First-principles data

Formula	Symmetry	Case	Method	Remark	Result
(1 1 0)-oriented tetragonal BaCa2Mg surface	P4mm	8.7 Å thick layer	r2SCAN+SOC	-	work function 2.62 eV
(1 0 0)-oriented tetragonal Ga2Sn2Bi surface	I4/mmm	7.7 Å thick layer	WC	doubtful: it includes the strain energy of another functional's geometry	surface energy 0.51 J/m²
InSnBi	I4mm	-	PET-OMat-S (machine-learned potential)	-	volume 29.5 Å³ per atom
Ca4GeS5	-	film, in (100) orientation,, ~9 Å thick, indexed on the ordered crystal's axes, outermost Ca replaced by Zn	HSEsol	-	electron affinity 2.97 eV